When O interstitial in amorphous In-Ga-Zn-O (In:Ga:Zn = 2:1:2) (site that relaxes to a peroxide ion in charge state 0, with one O bonded to Ga at 2.12 Å and In at 2.23 Å and the second O to Ga at 1.94 Å and Zn at 1.97 Å, EF = E_CBM, μ referenced to ½O2) is calculated with HISS (remark: a learned potential made the glass; not checked against measurements, and a related check on crystals missed; a single hole may be bound too weakly; one site in one model; includes a lasting rearrangement of the glass), the defect formation energy E^f[X^q] for q = -1 is 0.20 eV.
When CH3N(CH3)CH2CH2N adsorbed on Co/Si-terminated CoSi2(110) is calculated with rev-vdW-DF2 (remark: this method missed its lab check), the formation energy relative to CH4(g), NH3(g) and H2(g) is 2.32 eV.
We ran DFT-HSE06 on an interstitial C atom close to the interface between SiO2 and 4H-SiC(1-100) (1.0 Å into the amorphous SiO2 from interface 2, bonded to 1 C + 3 Si at charge +2, bonded to 1 C + 2 Si at charge -2, Fermi level at the VBM of 4H-SiC, against graphite) (remark: one site in one model; not checked against measurements) and found that its E^f (q = +1) is 1.15 eV and its E^f (q = -1) is 5.13 eV.
When the CHCN adsorbate on the Al/Ru-terminated RuAl(110) facet is calculated with RPBE//rev-vdW-DF2 (remark: the same calculation in rev-vdW-DF2 missed its lab check), the formation energy relative to CH4(g), NH3(g) and H2(g) is 4.20 eV.
We ran RPBE//rev-vdW-DF2 on cyclo[CH2CH2CH2CH2CH] adsorbed on Rh(100) (remark: the same calculation in rev-vdW-DF2 missed its lab check; some starts fell apart, so it may be short-lived) and found that its formation energy w.r.t. CH4(g) + H2(g) is 5.04 eV.
We ran DFT-HSE06 on an O vacancy near the interface of HfO2/SiO2 on Si(001) (model 2) (3.1 Å into the amorphous HfO2 from interface 3, the second interface of SiO2 with HfO2, at a site bonded to 3 Hf, Fermi level at the VBM of Si, against O2 molecules) (remark: one site in one model; not converged with the cell's size; not checked against measurements) and found that its E^f (q = +1) is 4.81 eV.
When H interstitial near the HfO2–Si(001) interface (7.9 Å into the Si from interface 2, the lower (001) face of Si against HfO2, bonded to 2 Si at charge +1, bonded to 1 Si at charge -1, Fermi level at the VBM of Si, against H2 molecules) is calculated with DFT-HSE06 (remark: one site in one model; not checked against measurements), the E^f (q = +1) is 0.85 eV and the E^f (q = 0) is 1.70 eV.
When interstitial O at the interface between SiO2 and Si0.75Ge0.25(001) strained to the Si lattice (3.7 Å into the amorphous SiO2 from interface 2, bonded to 1 O + 1 Si at charge 0, bonded to 2 Si at charge -2, Fermi level at the VBM of Si0.75Ge0.25, against O2 molecules) is calculated with DFT-HSE06 (remark: one site in one model; its depth differs with its charge; not checked against measurements), the E^f (q = -1) is 1.39 eV.